Calculated properties

MnFeO3 (space group Ibca) / r²SCAN+U shifted to the HSE06 gap / refractive index extrapolated to infinite wavelength 2.30 / ε_inf 5.28 / real refractive index (589 nm) 2.43 / long-wavelength birefringence 0.042 / birefringence at 589 nm 0.041 / direct optical absorption onset E_onset at 1 μm⁻¹ 2.91 eV